First-principles data

We ran ωB97X-D3(BJ) on gaseous ZrF4(OMe2) (name: (dimethyl ether)tetrafluorozirconium) and found that its widest angle at zirconium between Zr–F and Zr–O bonds is 180 °.